At the r2SCAN level, the (100) surface of WRuN (P4/nmm) (5.6 Å film) shows an average DOS within approximately ±0.2 eV of the Fermi level of 0.872 states/eV per atom.
According to r2SCAN, Ca7 Sr1 (P-6m2) has a ΔH_mix from the P63/mmc end members Sr and Ca of 9.135 meV atom⁻¹.
At the r2SCAN+rVV10 level, BiSbTe3 (C2/m) (remark: doubtful: it includes the strain energy of another functional's geometry) shows a formation energy per atom of -0.2 eV per atom.
According to PBEsol, an isolated sheet of Br2 Cl1 Cr1 has a mean distance to the closest neighbouring atom of 2.404 angstrom, a thickness between the outermost atoms of 2.939 angstrom, a cell parameter a of 6.126 angstrom, a unit-cell parameter b of 10.77 angstrom, an average distance between Br and its 2 nearest neighbours of 2.475 angstrom and an average distance between Cl and its 2 nearest neighbours of 2.334 angstrom.
At the r2SCAN+D3(BJ) level, a neutral As-on-Al antisite (site 3 of 3) in GaAl5As6 (Pmm2) (24-atom cell, from the pure elements) (remark: doubtful: it includes the strain energy of another functional's geometry) shows a ΔE_f of 2.7 eV.
According to PBEsol+D3, luzonite-type InGa3P4 has a S-wave velocity of the polycrystalline material of 3.181 km/s and a θ_D^el of 380.2 K.
At the BLYP level, silver replacing magnesium (next to 3 S and 1 Se) in Mg3 S2 Se1 (P3m1) (substituted fraction x = 1/12) (remark: doubtful: the moment doesn't fit the electron count, so bands are partly filled on this k-mesh) shows a computed largest gap near E_F of 2.759 eV and a computed HOMO-LUMO gap of 0.000 eV.
At the PBE+D3(BJ) level, an isolated sheet of Ga2 S1 Se1 (P3m1) (3L) (remark: doubtful) shows a valence band maximum below the vacuum level of 5.9 eV.
According to PBEsol, Ti3Nb2CN4 (Cm) has an average DOS within approximately ±0.4 eV of the Fermi level of 0.391 states/eV per atom.
At the PBEsol level, I1 Mg1 Sc1 Se2 (I-4m2) (remark: without LO-TO splitting) shows a maximum zone-center phonon frequency (no LO-TO splitting) of 295 cm⁻¹.
According to r2SCAN+rVV10, the (0001) surface of α-quartz BeF2 (P3121) (8.7 Å film) has a valence band maximum below the vacuum level of 10.2 eV.
According to r2SCAN, Si6 V1 W2 (Immm) (remark: doubtful: it includes the strain energy of another functional's geometry) has a formation energy per atom of -0.3 eV per atom.